DFT results

Calculations on Ga2NSb in P3m1 with r2SCAN+rVV10 (remark: doubtful: it includes the strain energy of another functional's geometry) yield a formation energy of 0.13 eV/atom.

With PW91, we obtain for N4 Ti7 Zr1 in Cm a formation energy of -1.47 eV/atom.

Calculations on AgBiF4 in R-3m with r2SCAN+D3(BJ) yield a formation energy of -2.06 eV/atom.

Calculations on Mo1 Si8 Ti3 in P2/m with optB88-vdW yield a formation energy of -0.29 eV/atom.

With r2SCAN+rVV10, we obtain for TaPtTe4 in P2/m (remark: doubtful: it includes the strain energy of another functional's geometry) a formation energy of -0.27 eV/atom.

With PET-OMat-S (machine-learned potential), we obtain for Sn3C2Ge in P3m1 a formation energy of 0.65 eV/atom.

Calculations on As2 Ca1 Co2 in I4/mmm with LDA (remark: doubtful: it includes the strain energy of another functional's geometry) yield a formation energy of -0.67 eV/atom.

With PBE, we obtain for Bi2 Fe1 O6 Ru1 in R3 a formation energy of -1.03 eV/atom.

With LDA, we obtain for LiPC2O6 in R32 (remark: doubtful: it includes the strain energy of another functional's geometry) a formation energy of -1.51 eV/atom.

With PET-OMAD-S (machine-learned potential), we obtain for Ca2 N1 in R3̄m a formation energy of -0.84 eV/atom.

With PBEsol, we obtain for Pd3Ag2Cu7 in P-4m2 a formation energy of -0.05 eV/atom.

Calculations on Mg4 O8 Sn1 Zr1 in P2/m with MACE-MPA-0+D3(BJ) (machine-learned potential) yield a formation energy of -2.79 eV/atom.